{"compound": "HfRhNiZn", "space_group": "No. 119", "method": "MACE-MPA-0 (machine-learned potential)", "lowest optical phonon at the zone centre (negative if imaginary) [cm⁻¹]": 130.4}
{"compound": "Rh2InP", "space_group": "No. 59", "method": "DFT (PBEsol)", "lowest optical phonon at the zone centre (negative if imaginary) [cm⁻¹]": 84.52}
{"compound": "BaCa4Zn", "space_group": "No. 123", "method": "PET-OMAD-S (machine-learned potential)", "lowest optical phonon at the zone centre (negative if imaginary) [cm⁻¹]": 36.44}
{"compound": "V4CrMn3", "space_group": "No. 123", "method": "DFT (PBEsol)", "lowest optical phonon at the zone centre (negative if imaginary) [cm⁻¹]": 90.26}
{"compound": "NiCo2Ge2", "space_group": "No. 187", "method": "MACE-MPA-0 (machine-learned potential)", "remark": "not the ground state", "lowest optical phonon at the zone centre (negative if imaginary) [cm⁻¹]": 69.71}
{"compound": "TiRh2Si", "space_group": "No. 139", "method": "DFT (PBEsol)", "lowest optical phonon at the zone centre (negative if imaginary) [cm⁻¹]": 97.62}
{"compound": "RbK2P", "space_group": "No. 225", "method": "DFT (PBEsol)", "lowest optical phonon at the zone centre (negative if imaginary) [cm⁻¹]": 70.98}
{"compound": "K2AgAuS2", "space_group": "No. 12", "method": "PET-OMat-S+D3(BJ) (machine-learned potential)", "lowest optical phonon at the zone centre (negative if imaginary) [cm⁻¹]": 58.66}
{"compound": "AgAl8", "space_group": "No. 139", "method": "PET-OMAD-S (machine-learned potential)", "lowest optical phonon at the zone centre (negative if imaginary) [cm⁻¹]": 85.14}
{"compound": "Mg4Ag3Sn", "space_group": "No. 166", "method": "DFT (PBEsol)", "lowest optical phonon at the zone centre (negative if imaginary) [cm⁻¹]": 55.89}
{"compound": "Ga4AlAs4Sb", "space_group": "No. 160", "method": "SevenNet-l3i5 (machine-learned potential)", "lowest optical phonon at the zone centre (negative if imaginary) [cm⁻¹]": 37.62}
{"compound": "Zr5Mo", "space_group": "No. 123", "method": "DFT (PBEsol)", "lowest optical phonon at the zone centre (negative if imaginary) [cm⁻¹]": 43.25}